Simulation summary

Be$_{2}$Zn$_{3}$Se$_{2}$Te$_{3}$ (R3m, rhombohedral) was studied in PET-OMat-S (machine-learned potential), where its Voigt–Reuss–Hill shear modulus equals 28.27 GPa, its polycrystalline Young's modulus (Hill) equals 71.74 GPa, its elastic stiffness c11 equals 90.81 GPa, its elastic stiffness c12 equals 33.07 GPa, its elastic stiffness c13 equals 27.63 GPa and its elastic stiffness c33 equals 107.8 GPa.
Within PET-MAD-S 1.6+D3(BJ) (machine-learned potential), LuInCl$_{6}$ (C2/m, monoclinic) is found to have a Voigt–Reuss–Hill shear modulus of 7.93 GPa, a polycrystalline Young's modulus (Hill) of 20.14 GPa, a maximum zone-centre phonon frequency ω$_{max}$ of the modelled cell of 278.8 1/cm, an energy difference ΔE with respect to the C2/c ordered configuration of 0.124 meV/atom and a Voigt-Reuss-Hill Poisson ratio ν$_{VRH}$ of 0.270.